Simulation summary

At the PBEsol level, MgZnO2 (Pmn21) (remark: without LO-TO splitting) shows a highest-frequency Γ mode without LO–TO splitting of 548 cm^-1.
According to r²SCAN, SnGeC₁₂ (R3m) (remark: doubtful: it includes the strain energy of another functional's geometry) has an E_f of 0.89 eV atom⁻¹.